Within DFT (r2SCAN), Ni4Sc3Ge4 (Immm, orthorhombic) is found to have a product of λ and the phonons' mean square energy in r2SCAN, with any correction for spin-orbit coupling of 131 meV², a logarithmic mean energy of the phonons that couple in r2SCAN, with any correction for spin-orbit coupling of 18.7 meV and a depairing current density without defects of 0.00 MA/cm².
Ru3ZrB (Pm-3m, cubic) was studied in DFT (r2SCAN), where its product of λ and the phonons' mean square energy in r2SCAN, with any correction for spin-orbit coupling equals 193 meV², its logarithmic mean energy of the phonons that couple in r2SCAN, with any correction for spin-orbit coupling equals 22.2 meV and its depairing current density without defects equals 0.00 MA/cm².
Within Eliashberg theory (on r²SCAN's linear response, with PBEsol's spin-orbit correction), PtNi2Si4 (R-3m, rhombohedral) is found to have a product of λ and the phonons' mean square energy in r2SCAN, with any correction for spin-orbit coupling of 283 meV² and a logarithmic mean energy of the phonons that couple in r2SCAN, with any correction for spin-orbit coupling of 16.7 meV.
Ni3Sn-type InTi3 was studied in DFT (r2SCAN), where its product of λ and the phonons' mean square energy in r2SCAN, with any correction for spin-orbit coupling equals 150 meV² and its logarithmic mean energy of the phonons that couple equals 19.2 meV.
In5Te6 (C2/m, monoclinic) was studied in Eliashberg theory (on r²SCAN's linear response, with PBEsol's spin-orbit correction), where its product of λ and the phonons' mean square energy in r2SCAN, with any correction for spin-orbit coupling equals 47 meV² and its logarithmic mean energy of the phonons that couple equals 8.8 meV.
δ′-niobium nitride was studied in DFT (r2SCAN), where its product of λ and the phonons' mean square energy in r2SCAN, with any correction for spin-orbit coupling equals 314 meV² and its logarithmic mean energy of the phonons that couple equals 31.7 meV.
Within Eliashberg theory (on r²SCAN's linear response, with PBEsol's spin-orbit correction), Cd8Pt4Na (I4/mmm, tetragonal) is found to have a product of λ and the phonons' mean square energy in r2SCAN, with any correction for spin-orbit coupling of 41 meV² and a logarithmic mean energy of the phonons that couple of 7.0 meV.
IST (Immm, orthorhombic) was studied in Eliashberg theory (on r²SCAN's linear response, with PBEsol's spin-orbit correction), where its product of λ and the phonons' mean square energy in r2SCAN, with any correction for spin-orbit coupling equals 51 meV² and its logarithmic mean energy of the phonons that couple equals 9.6 meV.
Within DFT (r2SCAN), Sc2GeSe (R-3m) is found to have a product of λ and the phonons' mean square energy in r2SCAN, with any correction for spin-orbit coupling of 79 meV² and a logarithmic mean energy of the phonons that couple in r2SCAN, with any correction for spin-orbit coupling of 21.8 meV.
CuNiSc (Cmcm, orthorhombic) was studied in DFT (r2SCAN), where its product of λ and the phonons' mean square energy in r2SCAN, with any correction for spin-orbit coupling equals 123 meV² and its logarithmic mean energy of the phonons that couple in r2SCAN, with any correction for spin-orbit coupling equals 16.3 meV.
Within DFT (r2SCAN), ZnPd7Sr2P3 (I-4m2, tetragonal) is found to have a product of λ and the phonons' mean square energy in r2SCAN, with any correction for spin-orbit coupling of 124 meV² and a logarithmic mean energy of the phonons that couple of 13.2 meV.
Within DFT (r2SCAN), CrB-type zirconium monosilicide is found to have a product of λ and the phonons' mean square energy in r2SCAN, with any correction for spin-orbit coupling of 154 meV² and a logarithmic mean energy of the phonons that couple in r2SCAN, with any correction for spin-orbit coupling of 25.3 meV.